At the rev-vdW-DF2 level, the reaction Ru(acac)2* + H* → Ru(acac)* + Hacac* on Al/Ru-terminated RuAl(110) (Hacac: acetylacetone (enol), acac: acetylacetonate) (remark: the saddle is only one stage's, and another may be higher; DFT didn't follow the whole path) shows a Ru-O distance in the transition state (breaking bond) of 2.44 Å, a O-H distance in the transition state (forming bond) of 1.00 Å, a magnitude of the transition state's imaginary frequency (rigid slab) of 87 cm-1, a net Bader charge on the adsorbate in the transition state of -1.93 e and a zero-point correction to the forward barrier of 0.04 eV.